First-principles data

PBEsol on HSE06 geometries predicts that Hf-site Ta (TaHf) in baddeleyite-type HfO<sub>2</sub> (charge 0, spin 1/2, about C1 symmetry) has a total net spin on hafnium atoms of 0.15 electrons, a total net spin on oxygen atoms of 0.29 electrons and a total net spin on tantalum atoms of 0.56 electrons. DD-PBE0 on HSE06 geometries predicts that an oxygen divacancy (VO–VO) in monoclinic ordered Hf<sub>0.5</sub>Zr<sub>0.5</sub>O<sub>2</sub> in Pc, #7 (polar orthorhombic phase, Hf and Zr in alternate (001) planes, charge +1, spin 1/2, on the O site with 1 Hf and 2 Zr at a mean 2.11 Å and the O site with 2 Hf and 2 Zr at a mean 2.19 Å, about C1 symmetry) has a total net spin on hafnium atoms of 0.22 electrons, a total net spin on oxygen atoms of 0.35 electrons and a total net spin on zirconium atoms of 0.43 electrons. DFT-HSE06 predicts that a Si monovacancy (VSi) in hafnon (HfSiO<sub>4</sub>) (charge 0, spin 1, about C1 symmetry) (remark: a lower, rearranged state exists; the state is in doubt) has a total net spin on hafnium atoms of 0.01 electrons, a total net spin on oxygen atoms of 1.99 electrons and a total net spin on silicon atoms of 0.00 electrons.